Calculated properties

bare AlN(10-10), O atom (in OH; bonded to H, and to Al of the surface) of reacted H2O (split into OH (on Al) and H (on N)), coverage 1.08 per nm²
functional: r²SCAN on r²SCAN+rVV10 geometries
remark: other products may be lower
atoms-in-molecules (AIM) charge on O in the ground state: -1.47 e
atoms-in-molecules (AIM) charge on O with the core vacancy present and its charge counted: -0.84 e
screening electrons gained by the adsorbate with the core hole (Bader count, which overstates charge transfer): 0.17

amorphous InGaZnO4, Zn atom (bonded to 5 O; 3.00 Å from the defect) at interstitial H (charge -1; as H on metal; nearest metals In at 1.8 Å, In at 2.0 Å, Ga at 2.7 Å, Zn at 2.7 Å and Zn at 3.0 Å)
functional: DFT (r2SCAN)
remark: not checked against measurements; a learned potential made the glass; usually not the lowest form at this charge; includes a lasting rearrangement of the glass; without the cell's charged background, about 0.2 eV higher per unit of positive charge; with the core hole its sign may differ
initial-state ΔBE(Zn 1s) vs. the Zn mean in the defect-free film: -0.48 eV
defect-induced initial-state shift in the Zn 1s binding energy of the same atom: 0.02 eV

amorphous In-Ga-Zn-O (In:Ga:Zn = 2:1:1), Ga atom (bonded to 4 O; 2.35 Å from the defect) at interstitial H (charge -1; as H on metal; nearest metals In at 1.8 Å, Ga at 2.4 Å, In at 2.6 Å, In at 3.2 Å and Zn at 3.4 Å)
functional: HSE06 on r²SCAN geometries
remark: such values missed their lab check; a learned potential made the glass; usually not the lowest form at this charge; includes a lasting rearrangement of the glass
gallium-71 quadrupolar coupling C_Q: -14.7 MHz

amorphous In-Ga-Zn-O (In:Ga:Zn = 3:1:2), Ga atom (bonded to 4 O; 3.66 Å from the defect) at an O vacancy holding one H (charge +1; as H on metal; the missing O was bonded to 2 In and 2 Zn; nearest metals Zn at 1.8 Å, In at 2.1 Å, In at 2.5 Å, Zn at 2.6 Å and In at 3.1 Å)
functional: LAK on r²SCAN geometries
remark: such values missed their lab check; a learned potential made the glass
gallium-71 quadrupolar coupling C_Q: -12.4 MHz

amorphous Al2O3 surface bearing 7.2 OH groups per nm², reaction [C4H12NSi]* + Ru(tmm)(CO)3 → [C4H12NSi]Ru(tmm)(CO)2* + CO (Ru(tmm)(CO)3 = tricarbonyl(trimethylenemethane)ruthenium) at a full inhibitor layer of bis(dimethylamino)dimethylsilane (bound by SiMe2(NMe2)2 + H* → SiC4H12N* + C2H7N; 1.8 per nm²), less one molecule per cell,, A = 1.11 nm² per cell
functional: r²SCAN+rVV10
remark: an unconfirmed saddle; one patch of a glass that a learned potential made; the slab has a lower form
length of the reacting Ru–N bond in the transition-state structure: 2.95 Å
length of the reacting Ru–C bond in the transition-state structure: 2.61 Å

amorphous Si2N2O surface model with NH2, OH and NH groups at respective areal densities of 1.7, 3.4 and 3.4 nm⁻², tricarbonyl(trimethylenemethane)ruthenium adsorbed on a full inhibitor layer of (dimethylamino)trimethylsilane (bound by SiMe3(NMe2) + H* → SiC3H9* + C2H7N; 2.5 per nm²), less one molecule per cell,, A = 1.18 nm² per cell
functional: transition-state theory on HSE06-D3(BJ)//r²SCAN+rVV10
remark: not checked against measurements; one patch of a glass that a learned potential made; the slab has a lower form; with estimated vibrations
activation energy for molecular desorption from the Arrhenius equation at 250 °C: 0.53 eV
log10 of the rate coefficient for molecular desorption in s⁻¹ at 150 °C: 11.3
log10 of the rate coefficient for molecular desorption in s⁻¹ at 250 °C: 12.5

amorphous In-Ga-Zn-O (In:Ga:Zn = 2:2:1), O atom (bonded to 1 In, 1 Ga and 1 Zn at 1.78 to 2.16 Å), melt-quench model no. 4, without defects
functional: r²SCAN with semicore states
remark: such values missed their lab check; a learned potential made the glass
oxygen-17 quadrupolar coupling C_Q: -3.44 MHz

elementary step CHC(O)O* + O* → CC(O)O* + OH* on Ru(10-15)
functional: RPBE//rev-vdW-DF2
E_act vs. separately adsorbed reactants: 1.65 eV

gas-phase reaction SbMeCl2 → SbCl2 + Me
functional: PBE0-D3(BJ)
Sb-L bond length in the reactant (L = leaving ligand, bound through C): 2.136 Å
overall Wiberg-Mayer bond order between the leaving ligand and the rest of the complex: 0.95
relaxed force constant (1/compliance constant) of the scissile bond: 216 N/m
sum of Bader atomic charges over the leaving ligand in the reactant: -0.30 e
electronic dissociation energy to unrelaxed fragments: 284 kJ/mol

gas-phase reaction GeH3(SH) → GeH2 + H2S
functional: ωB97M-V//PBE0-D3(BJ)
remark: not checked against measurements
molar enthalpy of reaction, Δ_rH_m, at 298 K: 178.6 kJ/mol
Gibbs free energy of reaction at 298 K and 1 bar: 137 kJ/mol
Gibbs free energy of reaction at 500 K and 1 bar: 109 kJ/mol
Gibbs free energy of reaction at 700 K and 1 bar: 82 kJ/mol

a-SiO2 with OH:Si = 1:6 (Si36O75H6 cell), one He atom
functional: r²SCAN+rVV10
remark: not checked against measurements; the glass is a bond-switching model
E(host + gas) − E(host) − E(free gas) at the most stable site (median of 5 cells): -0.04 eV
dissolution energy at the most favorable site including zero-point energy (referenced to the free gas, negative for binding, median across 5 cells): -0.03 eV

pair of bare Mo(110) and, as its reference, amorphous HfO2 with 6.7 OH/nm², initial uptake of MoCl5 after the inhibitor butanal (100 Pa; a full layer wherever it stays), at 10 Pa precursor
functional: transition-state theory on optB88-vdW//r²SCAN+rVV10 (no better than guessing on published processes)
remark: r2SCAN+rVV10 missed its lab check on sticking probabilities; first steps on ideal surfaces, not a film's selectivity; one patch of a glass that a learned potential made; the limits are for a further step that takes 1 s or no time; this approach missed its lab check on selectivity; uptake on HfO2 is rough; uptake on Mo(110) is rough
log10 uptake-rate ratio, Mo(110) over HfO2, at 250 °C (lower bound): -3.0
log10 uptake-rate ratio, Mo(110) over HfO2, at 400 °C (lower bound): -6.4
log10 uptake-rate ratio, Mo(110) over HfO2, at 550 °C (lower bound): -8.5
upper limit of log10 of the uptake rate on Mo(110) over that on HfO2 at 250 °C: 0.0
upper limit of log10 of the uptake rate on Mo(110) over that on HfO2 at 400 °C: -2.0
upper limit of log10 of the uptake rate on Mo(110) over that on HfO2 at 550 °C: -2.4

Al–ligand bond cleavage in adsorbed Al(CH3CH(CH2)CH3)3Br yielding surface-bound Al(CH3CH(CH2)CH3)2Br and CH3CH(CH2)CH3 fragments on Al-terminated Al3Ti(110)
functional: harmonic transition-state theory on RPBE//rev-vdW-DF2
remark: only an estimate, as no saddle converged
log10(k_f/s⁻¹) at 200 °C: 5.1
log10(k_f/s⁻¹) at 300 °C: 6.4
log10(k_f/s⁻¹) at 400 °C: 7.3
log10(k_rev/s⁻¹) at 300 °C, per site at unit coverages: 4.5

the gas-phase reaction ReCp(CO)2(thf) → ReCp(CO)2 + THF, thf: tetrahydrofuran
functional: r²SCAN-D4//PBE0-D3(BJ)
remark: not checked against measurements
bond dissociation enthalpy (BDE) at 298 K: 126.2 kJ/mol

Ta(NtBu)(NEt2)3 adsorbed on Si(100)-(2×1), with one OH and one H on each dimer, and every OH on the same side of the row, coverage 0.42 per nm², reacted: TaC16H40N4 (with H from the surface, on O)
functional: r²SCAN+rVV10
remark: not checked against measurements; other products may be lower
reactive adsorption energy E_ads vs. gas-phase adsorbate (more negative = stronger binding): -2.02 eV

the reaction CH3Cl* → CH3* + Cl* on Co(0001)
functional: harmonic transition-state theory on rev-vdW-DF2
remark: this method missed its lab check on barriers
log10(k_f/s⁻¹) at 200 °C: 9.0
log10(k_f/s⁻¹) at 300 °C: 9.8
log10(k_f/s⁻¹) at 400 °C: 10.4
log10(k_rev/s⁻¹) at 300 °C, per site at unit coverages: -4.3
log10 of the reaction probability per incident gas molecule at 300 °C: -1.4

amorphous In-Ga oxide (In:Ga = 1:1), O atom (bonded to 3 In and 1 Ga at 1.87 to 2.41 Å), defect-free, quenched sample 4
functional: LAK on r²SCAN geometries
remark: such values missed their lab check; a learned potential made the glass
oxygen-17 quadrupolar coupling C_Q: 2.99 MHz

gas-phase dissociation IrCp(CO)(PH3) → IrCp(PH3) + CO
functional: B2GP-PLYP-D3(BJ)//ωB97X-D3(BJ)
remark: not checked against measurements
BDE(0 K): 3.38 eV

methylated amorphous SiO2 (a model of SiOCH), with 2.8 Si-CH3 and 1.4 OH per nm², reaction PhSH → SPh* + H* (by S-H scission, opening one of the surface's Si-O bonds; PhSH = benzenethiol), 1.45 nm² cell, gas at 10 Pa
functional: transition-state theory on ωB97M-V//r²SCAN+rVV10
remark: r2SCAN+rVV10 missed its lab check on sticking probabilities; one patch of a glass that a learned potential made; the saddle may be that of another motion; the slab may have a lower form; with estimated vibrations
log10 k_fwd (k_fwd in s⁻¹, adsorbed reactant) at 250 °C: -9.8

polar orthorhombic (Pca21) ZrO2 with Ce on 6.25% of the cation sites, stress-free, one quasi-random Zr30Ce2O64 cell, uniform polarization reversal through the tetragonal structure
functional: r²SCAN+rVV10
remark: not checked against measurements
activation barrier for ferroelectric switching: 33.1 meV per formula unit
energy of the switched state relative to the initial state, with the dopant sites unchanged: 2.7 meV per formula unit
switched charge density along c divided by two (P_s): 51.0 μC/cm²

gaseous AlH(OSiH3)⁻, singlet, anion of: hydrido(siloxo)aluminium
functional: ωB97X-D3(BJ)
Al(center)–H(ligand) distance: 1.731 Å
Al–O distance: 1.811 Å
angle H-Al-O: 94 deg

an O vacancy in amorphous In-Zn oxide (In:Zn = 2:1), mean over samples
functional: DD-PBE0
remark: a learned potential made the glass; not checked against measurements; some of its traps are shallow in r2SCAN, and may ionise in a larger cell
depth of the thermodynamic transition level ε(+2/0) below the CBM, using the most stable site for each charge: -0.25 eV

the aqueous cleavage of the Si-N bond of Si(NHSiH3)2F-NHSiH3 (a cluster model of silicon nitride) by water, 3 further explicit waters, in pure water, associative path
functional: ωB97M-V/C-PCM//B3LYP-D4
remark: this method missed its lab check
relative free energy of the product complex (PC) at 25 °C, with the sum of the isolated reactants set to zero: -21.8 kJ/mol

amorphous HfO2 with 6.7 OH per nm², reaction [CHO2]* + HfCl4 → Cl* + [CHO2]HfCl3* at a full inhibitor layer of HCOOH (bound by HCOOH + OH* → CHO2* + H2O; 6.7 per nm²), less one molecule per cell,, 1.19 nm² cell, gas at 10 Pa
functional: transition-state theory on optB88-vdW//r²SCAN+rVV10
remark: not checked against measurements; from a constrained structure, not a true saddle; in the adsorbed product the ligand only bridges to the surface; one patch of a glass that a learned potential made; other bonds change too; the product can fall back, so it assumes a further step that takes 1 s; with estimated vibrations
log10 of the site-normalized net reaction rate in s⁻¹ at 150 °C, with competing channels neglected: -0.7
log10 of the site-normalized net reaction rate in s⁻¹ at 250 °C, with competing channels neglected: -2.4
log10 of the site-normalized net reaction rate in s⁻¹ at 350 °C, with competing channels neglected: -4.1

Si–N bond cleavage in Si(CH3)(OH)2-NHSiH3 (a cluster model of SiCN) by HF in aqueous solution, with 3 extra explicit water molecules and 1 M etchant, via an associative route
functional: r²SCAN-D4/SMD//B3LYP-D4
remark: this method missed its lab check
relative Gibbs energy of the pre-reactive complex (25 °C, separated reactants as zero): 21.4 kJ/mol
G(TS1) − G(separated reactants) for Si–F formation at 25 °C: 44.9 kJ/mol
ΔG(INT) vs. separated reactants (adduct, 25 °C): -2.7 kJ/mol
G(TS2) − G(separated reactants) for the Si–N bond-breaking step at 25 °C: 4.6 kJ/mol
relative free energy of the product complex (PC) at 25 °C, with the sum of the isolated reactants set to zero: -40.0 kJ/mol

pair of bare Cu(111) and, as its reference, amorphous TiO2 with 4.1 OH/nm², initial uptake of HfCl4 after the inhibitor 3-hexyne (100 Pa; a full layer wherever it stays), at 10 Pa precursor
functional: transition-state theory on optB88-vdW//r²SCAN+rVV10 (no better than guessing on published processes)
remark: r2SCAN+rVV10 missed its lab check on sticking probabilities; first steps on ideal surfaces, not a film's selectivity; one patch of a glass that a learned potential made; the limits are for a further step that takes 1 s or no time; this approach missed its lab check on selectivity; uptake on Cu(111) is rough; uptake on TiO2 is rough
log10 uptake-rate ratio, Cu(111) over TiO2, at 150 °C (lower bound): -8.1
log10 uptake-rate ratio, Cu(111) over TiO2, at 250 °C (lower bound): -9.6
log10 uptake-rate ratio, Cu(111) over TiO2, at 350 °C (lower bound): -10.6
upper limit of log10 of the uptake rate on Cu(111) over that on TiO2 at 150 °C: 0.0
upper limit of log10 of the uptake rate on Cu(111) over that on TiO2 at 250 °C: 0.0
upper limit of log10 of the uptake rate on Cu(111) over that on TiO2 at 350 °C: 0.0

bare Mo(110), reaction Mo-[C5H13O2Si]* + MoO2Cl2 → Mo-MoOCl2(O[C5H13O2Si])* at a full inhibitor layer of trimethoxy(propyl)silane (bound by Si(nPr)(OMe)3 → SiC5H13O2* + CH2O* + ½ H2; 2.0 per nm²), 1.54 nm² cell
functional: r²SCAN+rVV10
remark: not checked against measurements; the top may be a constrained point on the way into the layer
ΔE‡ relative to the separated reactants: -0.77 eV

the aqueous cleavage of the Si-Si bond of SiH2(OH)-SiH(SiH3)2 (a cluster model of silicon) by HF2⁻, 3 further explicit waters, etchant at 1 mol/L, associative path
functional: ωB97M-V/C-PCM//B3LYP-D4
remark: this method missed its lab check
relative Gibbs energy of the pre-reactive complex (25 °C, separated reactants as zero): 24.2 kJ/mol
G(TS1) − G(separated reactants) for Si–F formation at 25 °C: 54.2 kJ/mol
Gibbs free energy of the first intermediate (adduct) relative to the separated reactants at 25 °C: 27.4 kJ/mol
G(TS2) − G(separated reactants) for the Si–Si bond-breaking step at 25 °C: 38.3 kJ/mol
Gibbs free energy of the second intermediate (bond cleaved, new group on the central atom) relative to the separated reactants at 25 °C: 33.5 kJ/mol
Gibbs free energy of TS3 (H transfer) relative to the separated reactants at 25 °C: 34.1 kJ/mol

CsCl-type RhAl(110) with one adsorbed Rh atom per cell, 100 Å² surface cell
functional: r²SCAN + Boltzmann transport
remark: this method missed its lab check on pure metals; a wider cell would probably scatter more
1 − p, with p the Fuchs specularity parameter (0 for specular reflection): 0.185
excess resistivity × film thickness per surface, thick-film limit, mean over current directions: 5.23 μΩ cm nm
excess resistivity × film thickness per surface, thick-film limit, for current flow along [001]: 4.26 μΩ cm nm
excess resistivity × film thickness per surface, thick-film limit, for current flow along [1-10]: 6.29 μΩ cm nm
diffuse surface scattering cross section per defect: 8.3 Å²
excess ρ·t over the clean surface for a normalized defect density of 1 nm⁻²: 2.34 μΩ cm nm

the reaction Pt(CH3)3(Cp)* → Pt(CH3)2(Cp)* + CH3* on Si-terminated PtSi(011) (axes b < a < c)
functional: harmonic transition-state theory on RPBE//rev-vdW-DF2
remark: the reactant is unbound in this method, so this means little
log10(k_f/s⁻¹) at 200 °C: 7.0
log10(k_f/s⁻¹) at 300 °C: 7.9
log10(k_f/s⁻¹) at 400 °C: 8.6

Ga2O3 in the amorphous phase, O atom (bonded to 2 Ga; 2.92 Å from the defect) at an O vacancy holding one H (charge +1; as H on metal; the missing O was bonded to 3 Ga; nearest metals Ga at 1.9 Å, Ga at 2.2 Å, Ga at 2.3 Å, Ga at 3.3 Å and Ga at 3.7 Å)
functional: LAK on r²SCAN geometries
remark: such values missed their lab check; a learned potential made the glass
oxygen-17 quadrupolar coupling C_Q: -5.12 MHz

GaF3(01-12) at its fivefold site, reaction GaI2* + F* + SiI4(g) → GaI3* + SiFI3(g) at a top Ga atom (originally bonded to 5 F), 2.01 nm² cell
functional: HSE06-D3(BJ)//r²SCAN+rVV10
remark: not checked against measurements; a state may be metastable
reaction energy of the ligand uptake step: 0.00 eV